Q: What does r2SCAN+rVV10 give for a C atom (bonded to 2 H and 2 C; one of 4 alike) of intact adsorbed HexSH on hydroxylated anatase TiO$_2$(001) at a terminal OH coverage of 4.7 nm⁻² (adsorbate coverage of 0.78 per nm²) (remark: the real surface's full reconstruction is left out)?
A: The bond length C-H is 1.10 Å, the bond length C-C is 1.52 Å and the height above the adsorbate-free surface's top heavy atom is 2.2 Å.

Task: estimate the r2SCAN+rVV10 result for a C atom (in a molecule with no bond to the surface; bonded to 3 H and O; one of 3 alike) of intact adsorbed SiPh(OMe)3 on Si$_3$N$_4$(0001) (β phase, NH$_2$: 6.0 nm⁻², NH: 6.0 nm⁻²) (adsorbate coverage of 0.67 per nm²).
Answer: bond length C-H 1.09 Å, bond length C-O 1.43 Å and height above the adsorbate-free surface's top heavy atom 2.8 Å

Task: estimate the r2SCAN+rVV10 result for a C atom (in C4H10AlO; bonded to 3 H and Al) of the adsorbed product of the step AlMe2(OiPr) → AlMe(OiPr)* + Me* on bare (111)-oriented iridium surface (adsorbate coverage of 0.98 per nm²) (remark: the product may have lower forms).
Answer: bond length C-H 1.09 Å, bond length C-Al 1.95 Å and height above the adsorbate-free surface's top heavy atom 3.8 Å

Task: estimate the r2SCAN+rVV10 result for a C atom (in C2H6ClSi; bonded to 3 H and Si; one of 2 alike) of reacted SiMe2Cl2 (split into C2H6ClSi (on O and Zr) and Cl (on Zr)) on clean m-ZrO$_2$($\bar{1}$11) (adsorbate coverage of 0.75 per nm²) (remark: other products may be lower).
Answer: bond length C-H 1.09 Å, bond length C-Si 1.84 Å and height above the adsorbate-free surface's top heavy atom 2.8 Å

Task: estimate the r2SCAN+rVV10 result for a C atom (in a molecule with no bond to the surface; bonded to H and 2 C; one of 2 alike) of intact adsorbed thiophene on amorphous HfO$_2$ with a surface OH density of 6.7 nm⁻² (adsorbate coverage of 0.84 per nm²) (remark: one small patch, and a learned potential made the glass).
Answer: bond length C-H 1.08 Å, shortest bond length C-C 1.37 Å, longest bond length C-C 1.42 Å and height above the adsorbate-free surface's top heavy atom -0.1 Å

Q: What does r2SCAN+rVV10 give for a C atom (in CH3; bonded to 3 H, and to Ga of the surface) of reacted GaMe3 (split into C2H6Ga (on O) and CH3 (on Ga)) on beta-Ga$_2$O$_3$ (010) (clean surface) (adsorbate coverage of 0.73 per nm²) (remark: the surface is metastable, as it has a lower form; other products may be lower)?
A: The bond length C-H is 1.09 Å, the bond length C-Ga (to the surface) is 1.95 Å and the height above the adsorbate-free surface's top heavy atom is 1.8 Å.

Q: What does r2SCAN+rVV10 give for a C atom (bonded to 3 H and O; one of 4 alike) of intact adsorbed Ti(OMe)4 on clean Si-Co-Si trilayer-terminated CoSi$_2$(111) (adsorbate coverage of 0.91 per nm²)?
A: The bond length C-H is 1.09 Å, the bond length C-O is 1.44 Å and the height above the adsorbate-free surface's top heavy atom is 2.7 Å.

Q: What does r2SCAN+rVV10 give for a C atom (bonded to H, O and 2 C) of intact adsorbed InMe2(OiPr) on α-cristobalite SiO2(101) with 4.9 single silanols per nm² (coverage 0.61 per nm²) (remark: at best metastable, as a reacted form is lower)?
A: The bond length C-H is 1.10 Å, the bond length C-O is 1.44 Å, the bond length C-C is 1.52 Å and the height above the adsorbate-free surface's top heavy atom is 2.5 Å.

Task: estimate the r2SCAN+rVV10 result for a C atom (bonded to H, 2 C and Co, and to Ni of the surface) of intact adsorbed CoCp2 on clean NiSi(010) (Pnma setting, b the shortest axis) (adsorbate coverage of 0.89 per nm²) (remark: the thin slab distorts; the surface is metastable, as it has a lower form; partly dissociated, with a bond stretched by over 18%; a bond of the surface opens).
Answer: bond length C-H 1.15 Å, shortest bond length C-C 1.40 Å, longest bond length C-C 1.50 Å, bond length C-Co 2.12 Å, bond length C-Ni (to the surface) 2.27 Å and height above the adsorbate-free surface's top heavy atom 1.8 Å

Q: What does r2SCAN+rVV10 give for a C atom (in C4H11O3Si; bonded to 3 H and C; one of 2 alike) of the adsorbed product of the step O-Si(OEt)3* + H2O → O-Si(OH)(OEt)2* + EtOH (earlier: Si(OEt)4 binds at O-H and loses OEt as EtOH) on amorphous InGaZnO$_4$ with a surface OH density of 6.9 nm⁻² (adsorbate coverage of 0.86 per nm²) (remark: one small patch, and a learned potential made the glass; the surface is metastable, as it has a lower form; the product may have lower forms)?
A: The bond length C-H is 1.09 Å, the bond length C-C is 1.52 Å and the height above the adsorbate-free surface's top heavy atom is 0.8 Å.

Task: estimate the r2SCAN+rVV10 result for a C atom (in C2H5S; bonded to 2 H, C and S) of reacted EtSH (split into C2H5S (on Al) and H (on O)) on clean α-Al$_2$O$_3$(1$\bar{1}$02) (adsorbate coverage of 0.82 per nm²) (remark: other products may be lower).
Answer: bond length C-H 1.09 Å, bond length C-C 1.52 Å, bond length C-S 1.83 Å and height above the adsorbate-free surface's top heavy atom 2.9 Å

Q: What does r2SCAN+rVV10 give for a C atom (bonded to H, O and 2 C) of intact adsorbed AlMe2(OiPr) on bare Ge(100), with buckled dimers (p(2×2)) (coverage 0.78 per nm²)?
A: The bond length C-H is 1.10 Å, the bond length C-O is 1.46 Å, the bond length C-C is 1.51 Å and the height above the adsorbate-free surface's top heavy atom is 1.8 Å.